Simulation summary

CaFeAl2 [Cmcm]
functional: r2SCAN meta-GGA
B_0: 54 GPa